## Ge4Sn (I-4m2)
PET-MAD-S 1.6 (machine-learned potential) results
shear modulus (VRH average): 31.35 GPa
aggregate Young's modulus Y (VRH): 79.05 GPa
stiffness matrix element C11: 99.97 GPa
stiffness matrix element C12: 26.71 GPa
stiffness matrix element C13: 38.81 GPa
stiffness matrix element C33: 86.62 GPa

## Na6O2BrI (P4/mmm, No. 123)
SevenNet-0 (machine-learned potential) results
shear modulus (VRH average): 22.17 GPa
aggregate Young's modulus Y (VRH): 55.14 GPa
stiffness matrix element C11: 67.20 GPa
stiffness matrix element C12: 20.63 GPa
stiffness matrix element C13: 20.19 GPa
stiffness matrix element C33: 65.84 GPa

## Ta5Nb5N12 (P321, No. 150)
MACE-MPA-0 (machine-learned potential) results
shear modulus (VRH average): 164.1 GPa
aggregate Young's modulus Y (VRH): 412.8 GPa
stiffness matrix element C11: 517.3 GPa
stiffness matrix element C12: 198.2 GPa
stiffness matrix element C13: 161.4 GPa
stiffness matrix element C33: 482.2 GPa

## Sr2HfGeO6 (Fm-3m, No. 225)
MACE-MPA-0 (machine-learned potential) results
shear modulus (VRH average): 100.0 GPa
aggregate Young's modulus Y (VRH): 249.7 GPa
stiffness matrix element C11: 297.8 GPa
stiffness matrix element C12: 99.04 GPa
stiffness matrix element C44: 100.4 GPa
ν_VRH: 0.248

## Cd2ZnF6 (P-3m1, No. 164)
LDA results
shear modulus (VRH average): 29.00 GPa
aggregate Young's modulus Y (VRH): 81.16 GPa
stiffness matrix element C11: 164.8 GPa
stiffness matrix element C12: 115.3 GPa
stiffness matrix element C13: 119.5 GPa

## InGaSe3 (P63/mmc, No. 194)
SevenNet-0 (machine-learned potential) results
shear modulus (VRH average): 12.37 GPa
aggregate Young's modulus Y (VRH): 34.46 GPa
stiffness matrix element C11: 69.78 GPa
stiffness matrix element C12: 57.46 GPa
stiffness matrix element C13: 40.08 GPa
stiffness matrix element C33: 69.84 GPa

## RhCo (P3m1, No. 156)
MACE-MPA-0 (machine-learned potential) results
shear modulus (VRH average): 114.4 GPa
aggregate Young's modulus Y (VRH): 294.7 GPa
stiffness matrix element C11: 416.0 GPa
stiffness matrix element C12: 165.8 GPa
stiffness matrix element C13: 133.3 GPa
stiffness matrix element C33: 389.9 GPa

## GeSi2 (Cm, No. 8)
GFN1-xTB (tight binding) results
shear modulus (VRH average): 42.02 GPa
aggregate Young's modulus Y (VRH): 107.3 GPa

## cubic elpasolite Rb2KCrF6
SevenNet-l3i5 (machine-learned potential) results
shear modulus (VRH average): 13.00 GPa
aggregate Young's modulus Y (VRH): 34.60 GPa
stiffness matrix element C11: 73.70 GPa
stiffness matrix element C12: 14.35 GPa
stiffness matrix element C44: 6.91 GPa

## NiZnIn2 (P-3m1, No. 164)
PET-OMat-S (machine-learned potential) results
shear modulus (VRH average): 18.90 GPa
aggregate Young's modulus Y (VRH): 51.48 GPa
stiffness matrix element C11: 90.05 GPa
stiffness matrix element C12: 45.15 GPa
stiffness matrix element C13: 40.80 GPa
stiffness matrix element C33: 130.3 GPa

## Ni3CuSn2 (P-6m2, No. 187)
MACE-MPA-0 (machine-learned potential) results
shear modulus (VRH average): 25.90 GPa
aggregate Young's modulus Y (VRH): 72.87 GPa
stiffness matrix element C11: 192.7 GPa
stiffness matrix element C12: 160.2 GPa
stiffness matrix element C13: 57.47 GPa
stiffness matrix element C33: 242.5 GPa

## nantokite (CuCl)
PET-OMat-S (machine-learned potential) results
shear modulus (VRH average): 9.87 GPa
aggregate Young's modulus Y (VRH): 27.84 GPa
stiffness matrix element C11: 59.22 GPa
stiffness matrix element C12: 48.24 GPa
stiffness matrix element C44: 14.60 GPa
ν_VRH: 0.411
lab value: shear modulus = 8.78 GPa (zincblende, Hill average from single-crystal stiffnesses, ultrasonic pulse), Young's modulus = 24.8 GPa, C11 = 45.4 GPa (sphalerite), C12 = 36.3 GPa (cubic, single crystal, 298 K), C44 = 14.5 GPa (sphalerite, 300 K), Poisson's ratio = 0.396 (zincblende, Hill average from single-crystal stiffnesses, ultrasonic pulse)

## Co5Pd (P-3m1, No. 164)
EAM (force field) results
shear modulus (VRH average): 60.14 GPa
aggregate Young's modulus Y (VRH): 162.7 GPa
stiffness matrix element C11: 256.8 GPa
stiffness matrix element C12: 157.2 GPa
stiffness matrix element C13: 125.8 GPa
stiffness matrix element C33: 321.0 GPa

## ZrSSe (P-3m1, No. 164), under 2 GPa
rev-vdW-DF2 results
shear modulus (VRH average): 31.24 GPa
aggregate Young's modulus Y (VRH): 77.33 GPa
stiffness matrix element C11: 127.1 GPa
stiffness matrix element C12: 27.54 GPa
stiffness matrix element C13: 20.22 GPa
stiffness matrix element C33: 70.91 GPa

## L12 NbZn3
SevenNet-l3i5 (machine-learned potential) results
shear modulus (VRH average): 42.03 GPa
aggregate Young's modulus Y (VRH): 113.7 GPa
stiffness matrix element C11: 163.8 GPa
stiffness matrix element C12: 111.2 GPa
stiffness matrix element C44: 57.52 GPa
ν_VRH: 0.353

## InSc2N3 (P-3m1, No. 164)
PET-MAD-S 1.6+D3(BJ) (machine-learned potential) results
shear modulus (VRH average): 135.0 GPa
aggregate Young's modulus Y (VRH): 330.9 GPa
stiffness matrix element C11: 407.9 GPa
stiffness matrix element C12: 105.9 GPa
stiffness matrix element C13: 94.08 GPa
stiffness matrix element C33: 406.0 GPa